At the RPBE ΔSCF on r²SCAN+rVV10 geometries level, a Br atom (bonded to Ti of the surface; one of 2 alike) of reacted SiBr4 (split into Br2Si (on Si and Ti) and 2 × Br (on Ti)) on clean (001)-oriented C54 TiSi<sub>2</sub> surface (adsorbed at an areal density of 0.64/nm²) (remark: not checked against measurements; the thin slab distorts; the surface is metastable, as it has a lower form; other products may be lower) shows a core-level Br 3d5/2 binding-energy shift (relative to Br bonded to Si in gaseous SiBr4, after adding the adsorbate-free surface's work function) of -4.38 eV.